{"compound": "Cd1 Cu2 Pb1 S2 Se2", "space_group": "Fmm2", "method": "r²SCAN", "electronic DOS in a window of about ±0.2 eV centered on the Fermi energy [states/eV per atom]": 0.226}
{"compound": "LaYCo", "space_group": "Immm", "method": "HSE06", "remark": "doubtful: the average over energy may be far from the value at the Fermi level itself, and can even change the other way", "electronic DOS in a window of about ±0.2 eV centered on the Fermi energy [states/eV per atom]": 0.628}
{"compound": "C2 N2 Ta1 Zr3", "space_group": "R-3m", "system": "(0001)-plane biaxial strain: -3%", "method": "r2SCAN+D3(BJ)-ATM", "electronic DOS in a window of about ±0.2 eV centered on the Fermi energy [states/eV per atom]": 0.284, "strain energy [meV/atom]": 38.11, "average in-plane stress (tensile positive) [GPa]": -17.61}
{"compound": "Te1 Zr3", "space_group": "P4/mmm", "method": "AM05+SOC", "electronic DOS in a window of about ±0.2 eV centered on the Fermi energy [states/eV per atom]": 1.399}
{"compound": "F2 Na1 S2", "space_group": "C2/m", "method": "HSE06", "electronic DOS in a window of about ±0.2 eV centered on the Fermi energy [states/eV per atom]": 0.069, "modulus of rigidity (Hill average) [GPa]": 14.32, "polycrystalline Young's modulus (Hill) [GPa]": 35.29, "VRH Poisson's ratio": 0.233, "vL (polycrystal) [km/s]": 4.130, "aggregate shear-wave velocity VS [km/s]": 2.438}
{"compound": "C1 N1 Ta1 V3", "space_group": "Imm2", "system": "lattice fixed to that of TaMo₃CN", "method": "AM05", "electronic DOS in a window of about ±0.2 eV centered on the Fermi energy [states/eV per atom]": 0.985}
{"compound": "GaAlNSb", "space_group": "R3m", "method": "PBEsol", "electronic DOS in a window of about ±0.2 eV centered on the Fermi energy [states/eV per atom]": 0.223}
{"compound": "Ag1 O2 Pd1", "space_group": "Pmmm", "system": "(001)-plane biaxial strain: +2%", "method": "rev-vdW-DF2", "electronic DOS in a window of about ±0.2 eV centered on the Fermi energy [states/eV per atom]": 0.411, "average vF [10⁵ m/s]": 3.321, "strain energy [meV/atom]": 4.356, "average in-plane stress (tensile positive) [GPa]": 2.788}
{"compound": "Ca1 In5 Zn1", "space_group": "P4/mmm", "method": "WC", "electronic DOS in a window of about ±0.2 eV centered on the Fermi energy [states/eV per atom]": 0.409}
{"compound": "Ge3 S2 Se3 Te1", "space_group": "P3m1", "method": "r2SCAN+rVV10", "electronic DOS in a window of about ±0.2 eV centered on the Fermi energy [states/eV per atom]": 0.307}
{"compound": "Ti3Ni2Ga", "space_group": "P4/mmm", "method": "LDA", "electronic DOS in a window of about ±0.2 eV centered on the Fermi energy [states/eV per atom]": 1.046}
{"compound": "Co2 Ga1 Hf1", "space_group": "P4/mmm", "system": "(001)-plane biaxial strain: -1.5%", "method": "r²SCAN", "electronic DOS in a window of about ±0.2 eV centered on the Fermi energy [states/eV per atom]": 0.480, "average vF [10⁵ m/s]": 3.859, "strain energy [meV/atom]": 4.150, "average in-plane stress (tensile positive) [GPa]": -3.846}
{"compound": "Hf1 Ru3 Zr2", "space_group": "P4/mmm", "system": "-1.5% strain applied along the [001] axis", "method": "PBEsol", "electronic DOS in a window of about ±0.2 eV centered on the Fermi energy [states/eV per atom]": 0.294, "strain energy [meV/atom]": 3.723, "uniaxial stress (+ tensile, − compressive) [GPa]": -4.758}
{"compound": "Co1 Mn2 Zn1", "space_group": "P4mm", "system": "P = 2.5 GPa", "method": "PBEsol", "remark": "doubtful", "electronic DOS in a window of about ±0.2 eV centered on the Fermi energy [states/eV per atom]": 0.958, "average vF [10⁵ m/s]": 1.456, "spin polarization near the Fermi level [%]": 62.94, "highest spin moment of any atom [μ_B]": 2.138}
{"compound": "Mo1 Ta1", "space_group": "Fd-3m", "method": "HSE06", "electronic DOS in a window of about ±0.2 eV centered on the Fermi energy [states/eV per atom]": 0.656, "average vF [10⁵ m/s]": 7.394}
{"compound": "As1 P1", "space_group": "P-3m1", "method": "LDA", "remark": "doubtful: it relaxed to a cell whose proportions differ from the given one's by over 8%", "electronic DOS in a window of about ±0.2 eV centered on the Fermi energy [states/eV per atom]": 0.176, "average vF [10⁵ m/s]": 8.334}
{"compound": "NiAs-type PtSn", "space_group": "P6₃/mmc", "system": "(11-20)-plane biaxial strain: +0.8%", "method": "HSE06", "electronic DOS in a window of about ±0.2 eV centered on the Fermi energy [states/eV per atom]": 0.302, "average vF [10⁵ m/s]": 12.47, "strain energy [meV/atom]": 1.466, "average in-plane stress (tensile positive) [GPa]": 1.400}
{"compound": "Mg1 P3", "space_group": "R-3m", "method": "LDA", "electronic DOS in a window of about ±0.2 eV centered on the Fermi energy [states/eV per atom]": 0.320}
{"compound": "Pd4 Ru1 Ti3", "space_group": "P4/mmm", "method": "r²SCAN", "electronic DOS in a window of about ±0.2 eV centered on the Fermi energy [states/eV per atom]": 0.490}
{"compound": "Ru2 Y1 Zn3", "space_group": "Cmmm", "method": "PBEsol+SOC", "electronic DOS in a window of about ±0.2 eV centered on the Fermi energy [states/eV per atom]": 0.698}
{"compound": "NbAu", "space_group": "Pmma", "system": "on the lattice of NbPt", "method": "r²SCAN", "electronic DOS in a window of about ±0.2 eV centered on the Fermi energy [states/eV per atom]": 0.625, "average vF [10⁵ m/s]": 5.034, "Drude ħω_p (rms average over x, y and z) [eV]": 5.463, "ρ0λ averaged over transport directions [10⁻¹⁶ Ω m²]": 9.643}
{"compound": "N3 Sn2 Y1", "space_group": "I4/mmm", "method": "r2SCAN+SOC", "electronic DOS in a window of about ±0.2 eV centered on the Fermi energy [states/eV per atom]": 0.278}
{"compound": "Pt1 Se4 Ti1", "space_group": "P-3m1", "method": "rVV10", "electronic DOS in a window of about ±0.2 eV centered on the Fermi energy [states/eV per atom]": 0.332, "modulus of rigidity (Hill average) [GPa]": 25.03, "polycrystalline Young's modulus (Hill) [GPa]": 63.31, "elastic stiffness constant C11 [GPa]": 123.2, "elastic stiffness constant C12 [GPa]": 38.36, "elastic stiffness constant C13 [GPa]": 23.84}
{"compound": "zirconium disilicide (ZrSi₂)", "space_group": "P6₄22", "method": "LDA (VWN)", "electronic DOS in a window of about ±0.2 eV centered on the Fermi energy [states/eV per atom]": 0.467}